Formula & Symmetry & System & Method & Remark & ⟨v$_F$⟩ [10⁵ m/s] \\
\hline
RhAuSn2 & P-3m1 & - & PBEsol & doubtful & 8.300 \\
CaYPt$_2$ & P4/mmm, no. 123 & ε_[001] = +0.75%, uniaxial & HSE06 & doubtful & 6.591 \\
VZn & P2$_1$/m, no. 11 & with the lattice vectors of VCu & optB88-vdW & doubtful & 2.791 \\
SrLa2Ag & P4mm & - & HSE03 & doubtful & 2.461 \\
InZn & Fd-3m & - & r2SCAN & doubtful & 13.73 \\
SrMgIrGa & R3m & on the lattice of SrMgNiGa & rVV10 & doubtful & 4.555 \\
L10 AuCu & - & ε_[001] = -2.4%, uniaxial & r2SCAN & doubtful & 10.04 \\
AuGeAs$_2$ & C2/m, no. 12 & under 20 GPa pressure & r2SCAN & doubtful & 10.54 \\
Zn3Cd & R-3m & on the lattice of Zn3In & LDA & doubtful & 11.30 \\
BaSrCuZn & R3m, no. 160 & - & r2SCAN & doubtful & 3.814 \\
Hf$_2$PdAg & P4/mmm, no. 123 & with the lattice vectors of Lu$_2$PdAg & PBEsol & doubtful & 3.218 \\
Ni2AuIn & P4/mmm & - & PBEsol & doubtful & 3.692 \\